Calculated properties

Task: estimate the hybrid DFT (HSE06) result for the Nb–F complex (Nb(Hf)–F(O)) in m-hafnia (charge +1, spin 1/2, on the O site with 3 Hf at a mean 2.08 Å, about C1 symmetry, nucleus: O with 1 Nb at 2.14 Å and 3 Hf at 2.14 to 2.26 Å, 2.14 Å from the atom with the most spin).
Answer: ¹⁷O HFC principal value A_ii (lowest in magnitude) 3.55 MHz, intermediate-magnitude principal value of the ¹⁷O hyperfine tensor 5.60 MHz, ¹⁷O HFC principal value A_ii (greatest in magnitude) -8.44 MHz and core-polarization contribution to the ¹⁷O isotropic hyperfine coupling constant 1.69 MHz

Task: estimate the hybrid DFT (HSE06) result for Au on Al's site in α-Al2O3 (space group R-3c) (charge 0, spin 1, about C3 symmetry, nucleus: O with 4 Al at 1.83 to 2.00 Å, 4.21 Å from the atom with the most spin, mean of 3 alike).
Answer: ¹⁷O HFC principal value A_ii (lowest in magnitude) -1.80 MHz, intermediate-magnitude principal value of the ¹⁷O hyperfine tensor -1.89 MHz, ¹⁷O HFC principal value A_ii (greatest in magnitude) -4.44 MHz and core-polarization contribution to the ¹⁷O isotropic hyperfine coupling constant 0.60 MHz

Q: What does hybrid DFT (HSE06) give for a Pt-for-Zr substitution in monoclinic zirconium dioxide (space group P21/c) (charge +1, spin 1/2, about C1 symmetry, nucleus: O with 3 Zr at 2.03 to 2.18 Å, 3.01 Å from the atom with the most spin)?
A: The ¹⁷O HFC principal value A_ii (lowest in magnitude) is 0.33 MHz, the intermediate-magnitude principal value of the ¹⁷O hyperfine tensor is 0.52 MHz, the ¹⁷O HFC principal value A_ii (greatest in magnitude) is -7.99 MHz and the core-polarization contribution to the ¹⁷O isotropic hyperfine coupling constant is 2.25 MHz.

Task: estimate the hybrid DFT (HSE06) result for the N–N complex (N(O)–N(O)) in B1 magnesium oxide (charge +2, spin 1, about D2h symmetry, nucleus: O with 6 Mg at 1.91 to 2.17 Å, 3.17 Å from the atom with the most spin, mean of 4 alike).
Answer: ¹⁷O HFC principal value A_ii (lowest in magnitude) -0.38 MHz, intermediate-magnitude principal value of the ¹⁷O hyperfine tensor -0.46 MHz, ¹⁷O HFC principal value A_ii (greatest in magnitude) -2.83 MHz and core-polarization contribution to the ¹⁷O isotropic hyperfine coupling constant 0.51 MHz

Task: estimate the hybrid DFT (HSE06) result for W on Hf's site in HfZrO4 (space group Pc) (polar orthorhombic phase, Hf and Zr in alternate (001) planes, charge -1, spin 3/2, about C1 symmetry, nucleus: O with 2 Zr at 2.01 to 2.14 Å and 1 W at 2.06 Å, 2.06 Å from the atom with the most spin).
Answer: ¹⁷O HFC principal value A_ii (lowest in magnitude) 2.51 MHz, intermediate-magnitude principal value of the ¹⁷O hyperfine tensor -3.28 MHz, ¹⁷O HFC principal value A_ii (greatest in magnitude) -3.87 MHz and core-polarization contribution to the ¹⁷O isotropic hyperfine coupling constant 1.19 MHz

Task: estimate the hybrid DFT (HSE06) result for Fe on Ga's site next to S on O's site in β-Ga2O3 (space group C2/m) (charge 0, spin 5/2, on the O site with 3 Ga at a mean 1.91 Å and the Ga site with 6 O at a mean 2.00 Å, about C1 symmetry, nucleus: O with 3 Ga at 1.86 to 2.10 Å and 1 Fe at 2.01 Å, 2.01 Å from the atom with the most spin).
Answer: ¹⁷O HFC principal value A_ii (lowest in magnitude) -6.42 MHz, intermediate-magnitude principal value of the ¹⁷O hyperfine tensor -6.79 MHz, ¹⁷O HFC principal value A_ii (greatest in magnitude) -14.5 MHz and core-polarization contribution to the ¹⁷O isotropic hyperfine coupling constant 2.47 MHz